We ran r2SCAN meta-GGA on Ag4Sb (I4/m) and found that its lightness (L*) is 85, its CIELAB red-green coordinate a* is -3, its CIE 1976 b* coordinate is 3 and its colour coordinate C* (CIELAB) is 4.

When MgCN2 (Pnma) is calculated with r2SCAN meta-GGA, the single-crystal elastic constant C11 is 179 GPa, the single-crystal elastic constant C12 is 43.5 GPa, the single-crystal elastic constant C13 is 52.9 GPa, the single-crystal elastic constant C22 is 159 GPa, the single-crystal elastic constant C23 is 49.5 GPa and the single-crystal elastic constant C33 is 179 GPa.

When Ru6Nb5Sb (Immm) is calculated with r2SCAN meta-GGA, the DOS at the Fermi level is 0.68 per eV per atom.

We ran r2SCAN+rVV10 on C8H8Cl2N2 (P21/c) and found that its ΔHf is -0.2 eV per atom.

We ran r2SCAN meta-GGA on GaNiGe (F-43m) and found that its wavelength of the reflectance dip is 620 nm and its R at the reflectance dip is 39 %.

When Pt2PdLa4 (C2/m) is calculated with r2SCAN meta-GGA, the real dielectric function ε1(633 nm) is -2.9 and the imaginary permittivity ε″ at 633 nm is 14.

We ran r2SCAN meta-GGA on Cu4Ni15Ge (P4/mmm) and found that its 4p orbital population per Ge atom (occupied states) is 3.1 and its occupied Ge 4p band centre relative to EF is -5.03 eV.

We ran r2SCAN meta-GGA on Ba2PdPt3Sn4 (P-4m2) and found that its ΔHf is -0.8 eV per atom.